[PBEsol with the coupling to phonons] L10 TiGa: Sommerfeld coefficient γ = 4.29 mJ/(mol K²)
[PBEsol with the coupling to phonons] Cr3Ge (Pm-3n): Sommerfeld coefficient γ = 10.03 mJ/(mol K²)